Cs3HICl (P21/m) by r2SCAN+rVV10 -> average Bader volume per Cs atom 39.9 Å^3, average Bader volume per H atom 17.8 Å^3, average Bader volume per I atom 63.5 Å^3, average Bader volume per Cl atom 38.4 Å^3
TiNiAu (I4mm) by r²SCAN -> average Bader volume per Ti atom 9.4 Å^3, average Bader volume per Ni atom 13.7 Å^3, average Bader volume per Au atom 20.2 Å^3
MnSn2SbO8 (Cmmm) by r2SCAN+U -> average Bader volume per Mn atom 8.1 Å^3, average Bader volume per Sn atom 9.8 Å^3, average Bader volume per Sb atom 8.9 Å^3, average Bader volume per O atom 12.7 Å^3
Mn3IrSi (P213) by r²SCAN -> average Bader volume per Mn atom 12.0 Å^3, average Bader volume per Ir atom 21.3 Å^3, average Bader volume per Si atom 12.0 Å^3